DFT results

HSE gives the zinc tin oxide ZnSnO$_{3}$ (space group R3m) an average volume per atom of 13.5 A^3/atom.

HSE gives Li$_{2}$(NO$_{2}$)(NO$_{3}$) (space group C2) a theoretical minimum direct band gap of 4.31 eV.

r2SCAN+rVV10 predicts that CaLaRuZn$_{4}$ intermetallic (space group P4/nmm) has a net spin moment of 0.00 μ_B/atom.

full matrix elements in PBEsol, on HSE06's bands gives rock-salt TlCl (space group Fm-3m) (carriers: electrons) a μ$_{e}$ from full e–ph matrix elements of 41 cm²/Vs.

r2SCAN+U predicts that the lithium cobalt gallium oxide Li$_{2}$CoGaO$_{4}$ (space group P6$_{3}$mc) has an average volume per atom of 8.7 A^3/atom.

r2SCAN, of the electrons alone gives half-Heusler LiZnP a refraction index of 2.961.

r²SCAN gives double perovskite Ba$_{2}$InNbO$_{6}$ an electronic contribution to the dielectric constant of 4.53, a lowest zone-centre optical mode frequency of 65 cm⁻¹, a highest zone-centre phonon wavenumber with the longitudinal-optical (LO) correction of 797 cm⁻¹ and a mean wavenumber of the polar vibrational modes of 160 cm⁻¹.

rev-vdW-DF2 gives TiHCl (space group Pmmn) a theoretical E$_{g}$ of 0.00 eV.

a calculation of effective masses (r2SCAN on HSE06's structure, without spin-orbit coupling) gives the sodium lutetium sulfide NaLuS$_{2}$ (space group R-3m) an average effective mass of holes of 0.85 mₑ, an electron DOS mass of 1.41 mₑ, an electron effective mass in the lightest direction of 0.47 mₑ, a m*$_{e}$ along the heaviest axis of 0.76 mₑ, a splitting between the lowest and next conduction bands at the conduction band minimum of 2.82 eV and a valence-band DOS effective mass of 1.79 mₑ.

GGA-PBE predicts that the yttrium iridium phosphide YIrP (space group P6$_{3}$/mmc) has a net spin moment of 0.00 μ_B/atom.

HSE gives the scandium tantalum oxide ScTaO$_{4}$ (space group C2/m) a theoretical E$_{g}$ of 5.26 eV.

HSE gives the tantalum ruthenium arsenide TaRuAs (space group F-43m) a theoretical E$_{g}$ of 1.33 eV.